Simulation summary

| Compound | Symmetry | System | Method | Field gradient Vzz at Fe [10²¹ V/m²] | Asymmetry η of the gradient at Fe |
|---|---|---|---|---|---|
| Ca2Fe(CN)2 | C2/m | element: Fe | r²SCAN | -23.44 | 0.08 |